First-principles data

With rev-vdW-DF2, we obtain for Mo(321) slab with an Al(CH$_{3}$) adsorbate layer (lateral cell area: 1.11 nm²) (remark: not checked against measurements; a forced packing, past saturation) a mean formation energy per adsorbate (13.5 per nm², against Al(s), CH4(g) and H2(g)) of -0.08 eV. With rev-vdW-DF2, we obtain for the CH$_{3}$C(ads) layer on hex-MoSi$_{2}$(10-11) (Si-term.) (lateral cell area: 1.07 nm²) (remark: not checked against measurements; the surface itself rearranges) a mean formation energy per adsorbate (7.5 per nm², against CH4(g) and H2(g)) of 1.87 eV, a mean formation energy per adsorbate (8.4 per nm², against CH4(g) and H2(g)) of 1.92 eV, a mean formation energy per adsorbate (9.4 per nm², against CH4(g) and H2(g)) of 2.14 eV and a mean formation energy per adsorbate (10.3 per nm², against CH4(g) and H2(g)) of 2.33 eV. Calculations on Ru(10-15) with an adsorbed Me-amd layer (1.35 nm² cell, Me-amd: N,N'-dimethylacetamidinate) with optB88-vdW//rev-vdW-DF2 (remark: not checked against measurements; a forced packing, past saturation) yield a mean formation energy per adsorbate (4.4 per nm², against CH4(g), NH3(g) and H2(g)) of 3.16 eV and a mean formation energy per adsorbate (5.2 per nm², against CH4(g), NH3(g) and H2(g)) of 4.05 eV.